Simulation summary

Task: estimate the r2SCAN result for Pd3Au3InAl2 (P-62m).
Answer: reflectance at a wavelength of 450 nm 52 %, reflectance at a wavelength of 550 nm 60 %, reflectance at a wavelength of 633 nm 65 % and reflectance at a wavelength of 650 nm 66 %

Task: estimate the r2SCAN result for tetragonal HfPt2Au (No. 123).
Answer: reflectance at a wavelength of 450 nm 49 %, reflectance at a wavelength of 550 nm 51 %, reflectance at a wavelength of 633 nm 49 % and reflectance at a wavelength of 650 nm 48 %

Q: What does r2SCAN give for tetragonal ScIr4Zn8 (No. 139)?
A: The reflectance at a wavelength of 450 nm is 42 %, the reflectance at a wavelength of 550 nm is 36 %, the reflectance at a wavelength of 633 nm is 48 % and the reflectance at a wavelength of 650 nm is 52 %.

Q: What does r2SCAN give for LaYMg (I4mm)?
A: The reflectance at a wavelength of 450 nm is 61 %, the reflectance at a wavelength of 550 nm is 62 %, the reflectance at a wavelength of 633 nm is 59 % and the reflectance at a wavelength of 650 nm is 59 %.

Task: estimate the r2SCAN result for Sc5PdCu4 (P4/mmm).
Answer: reflectance at a wavelength of 450 nm 27 %, reflectance at a wavelength of 550 nm 39 %, reflectance at a wavelength of 633 nm 50 % and reflectance at a wavelength of 650 nm 52 %

Q: What does r2SCAN give for La4Rh7As6 (Im-3m)?
A: The reflectance at a wavelength of 450 nm is 37 %, the reflectance at a wavelength of 550 nm is 46 %, the reflectance at a wavelength of 633 nm is 53 % and the reflectance at a wavelength of 650 nm is 54 %.

Q: What does r2SCAN give for TiW2Si6 (C222)?
A: The reflectance at a wavelength of 450 nm is 51 %, the reflectance at a wavelength of 550 nm is 52 %, the reflectance at a wavelength of 633 nm is 51 % and the reflectance at a wavelength of 650 nm is 51 %.

Task: estimate the r2SCAN result for ScPtIn4 (Cmcm).
Answer: reflectance at a wavelength of 450 nm 64 %, reflectance at a wavelength of 550 nm 64 %, reflectance at a wavelength of 633 nm 63 % and reflectance at a wavelength of 650 nm 63 %